Computed values

crystal  functional  distance to the nearest Co atom (at its lowest site) [Å]  height above the clean surface's outermost atom (at its lowest site) [Å]  Bader charge (at its lowest site) [e]  magnitude of its Hirshfeld spin moment (at its lowest site) [μB]
Re adatom on Co(0001)  RPBE  2.23  1.65  -0.02  0.16